First-principles data

triclinic B4CuLi6O10 in P1, #1, V_Li^{0} (site 6 of 6), supercell of 42 atoms by HSE06 (remark: doubtful) => computed largest energy gap near the Fermi level 2.409 eV
orthorhombic Br5Sn2Tl in Fmmm, #69, Ge_Sn, 1 out of 8 by PBEsol => substitutional energy 0.7 eV
orthorhombic LaPdZn in Pnma, #62, Li_Zn, 1 out of 8 by r2SCAN+SOC => electronic DOS in a window of about ±0.4 eV centered on the Fermi energy 0.635 states/eV per atom
rhombohedral Al4CoIrNi2 in R-3m, #166, Pd_Ir, 1 out of 4 by r²SCAN => substitutional energy 0.4 eV